Simulation summary

According to hybrid DFT (HSE06), As on Si's site next to interstitial Si in diamond cubic Si (Fd-3m) (remark: As_Si–Si_i(-1) has rearranged away from the named sites) has a net spin moment at charge -1 of 0 μ_B.

According to DFT (r2SCAN), a (101)-oriented GdFe₄Al₈ surface (I4/mmm) (Al-terminated, with Fe₂Al₂ beneath and, on the other side, Al-terminated, with GdFe₂Al₂ beneath) has a mean E_surf of 1.81 J/m2 and an average isotropic surface stress (positive = tensile) of 0.4 N/m.

At the hybrid DFT (HSE06) level, a random alloy of CuAl0.5Ga0.5Te2 (I-42d) shows an E_g to the CB edge at the BZ-boundary k-point (0.5, 0.5, 0) of 1.81 eV and a band gap from the valence band maximum to the conduction band edge near k = (0.06, 0, 1) of 1.94 eV.

At the hybrid DFT (HSE06) level, an Al-on-Mg substitution (AlMg) in magnesium boronitride (Mg₃BN₃) (P4/mmm) (Wyck. 1a, frac. coords. 0 0 0) shows a transition level ε(+/0) measured from the VBM of 1.24 eV, a transition level ε(+/0) measured down from the CBM of 0.02 eV, a transition level ε(0/-) measured from the VBM of 1.25 eV and a transition level ε(0/-) measured down from the CBM of 0.01 eV.

At the DFT (r2SCAN) level, a (112)-oriented YPt₂Si₂ surface (P4/nmm) (PtSi-terminated, with Y₂Pt₂Si₂ beneath) shows a surface energy σ of 1.30 J/m2.

At the DFT (r2SCAN) level, a (010)-oriented ordered CuTe₀.₅S₁.₅ surface (Cc) (CuS-terminated, with S beneath) shows an energy of the lowest unoccupied surface state below the CBM of 0.49 eV and a direction-averaged surface stress (tensile positive) of 1.2 N/m.

At the DD-RSH-CAM level, a N-on-C substitution (NC) in carborundum (SiC) (P3m1) (Wyck. 1a, frac. coords. 0 0 0.55) shows a transition level ε(+/0) measured from the VBM of 2.81 eV and a transition level ε(+/0) measured down from the CBM of 0.05 eV. In the lab, SiC (6H, P63mc) shows a defect level below the conduction band of 140 meV (for N, donor, cubic C site). In the lab, SiC (phase not stated) shows a defect level below the conduction band of 0.085 eV (for N, donor).

At the DFT (r2SCAN) level, migration of the F interstitial in corundum aluminium oxide (1- charge state) shows a ΔE_m for 3D migration of 2.41 eV.

At the DFT (r2SCAN) level, a (0001)-oriented CaMg₂Ag₂Sn₂ surface (R-3m) (terminated by a half-occupied layer of Ca, with Sn beneath) shows a work function Φ of 2.07 eV.

At the r²SCAN+rVV10 level, MnTaS₄ (P2/m) shows an energy of exfoliation of 19.8 meV/Å^2, an exfoliation energy of 68 meV/atom, an exfoliation energy from a more stable stacking of 21.5 meV/Å^2, a N(E_F) of the monolayer of 0.32 per eV per atom and a work function W of the 2D sheet of 5.64 eV.

At the r²SCAN+rVV10 with HSE06 band edges level, an Al-on-Zn substitution (AlZn) in ordered Cd₀.₇₅Zn₀.₂₅Te (I-42m) (under the most favorable growth conditions for the defect) shows a defect formation energy of the +1 charge state for E_F at the valence band edge of -0.98 eV and a defect formation energy of the 0 charge state for E_F at the valence band edge of 0.71 eV.

According to r²SCAN+U, a (001)-oriented Sr₂FeTaO₆ surface (P2₁/c) (Sr₂O₂-terminated, with 2 O beneath, from the bulk band edges) has an ionization potential of 4.00 eV.